DFT results

Crystal & Space group & System & Functional & DOS within ~0.4 eV of E_F [states/eV per atom] \\
\hline
TiCu4ZnAl2 & P4/mmm & Li(Zn), site fraction 1/4 & r2SCAN+SOC & 0.366 \\
Cu3SbSe4 & Pmn21 & V(Se)× (site 2 of 3), 32 atoms/cell & PBEsol+D3(BJ) & 0.373 \\